Simulation summary

Compound & Symmetry & Case & Theory & Surface energy σ [J/m²] \\
\hline
MnZrI$_{6}$(2$\bar{1}$$\bar{1}$4) & P$\bar{3}$1c & - & r2SCAN+rVV10 & 0.21 \\
Ge$_{5}$Te$_{6}$(10$\bar{1}$) & C2/m & - & r²SCAN & 0.19 \\
Cu$_{2}$AuAsTe$_{4}$(101) & I$\bar{4}$2m & - & r2SCAN+rVV10 & 0.43 \\
LaRuSiN & P4/nmm & (201) surface & r²SCAN & 0.17 \\
A15 Ta$_{3}$Sb(110) & - & - & r²SCAN & 2.08 \\
kesterite Ag$_{2}$ZnSnTe$_{4}$(100) & - & - & r²SCAN & 0.41 \\
Rh$_{16}$W$_{7}$TeO$_{48}$(100) & Fmmm & - & r²SCAN & 1.37 \\
Ac4Pt3Te & Amm2 & (001) surface & r²SCAN & 0.50 \\